Calculated properties

Calculations on a single H trapped at an O vacancy in amorphous In–Si–O with an In:Si cation ratio of 14:1 (mean across sites) with DFT-HSE06 (remark: a learned potential made the glass; not checked against measurements; only 6 of 12 sites gave a value) yield a reaction energy per H of filling the vacancy from H2 gas (negative if favourable) (charge 0 when empty and +1 when filled, Fermi level at the conduction band minimum) of -0.57 eV.